First-principles data

## NiO (space group No. 225)
DFT-PBEsol results
remark: not the ground state
unit-cell edge length a: 4.111 Å
density: 7.140 g/cm3
average nearest-neighbor distance: 2.056 Å
average bond length from Ni to its 6 closest atoms: 2.056 Å
measured: a = 4.181 Å (cubic, powder, 298 K, crystallite size 13.6 nm, X-ray diffraction), density = 6.67 g/cm³ (cubic, 298 K)

## NiAs-type MgS
DFT-PBEsol results
unit-cell edge length a: 3.627 Å
unit-cell parameter c: 6.125 Å

## SnSi2Ge3(11-20) surface (space group No. 156), hydrogen-terminated film, 4.1 Å thick
PET-OMAD-S (machine-learned potential) results
surface formation energy with respect to the bulk and H2 molecules: 0.242 J m⁻²

## tetragonal SnO, neutral oxygen vacancy, supercell size: 32 atoms, chemical potential limit: O-rich
r2SCAN+rVV10 results
ΔE_f: 4.36 eV

## SiGe (space group No. 119), arsenic-for-germanium substitution (next to 2 Ge and 2 Si), biaxial ε_∥ = -0.8% on (001), doping level 1/15
DFT-PBE results
ΔE_sub: 0.48 eV

## hcp Ag (space group P63/mmc), (11-20) surface, 7.3 Å film
DFT (LDA) results
work function: 4.64 eV
measured: Ag (Fm-3m): work function = 4.26 eV (flagged relatively uncertain, photoemission)

## PtTe(10-10) surface (space group No. 194), slab thickness = 18.3 Å
DFT-PBE results
remark: doubtful: it includes the strain energy of another functional's geometry
specific surface energy: 0.29 J m⁻²

## cubic perovskite ZrBaO3
WC results
calculated band gap: 3.18 eV
measured: band gap = 5.3 eV (cubic perovskite)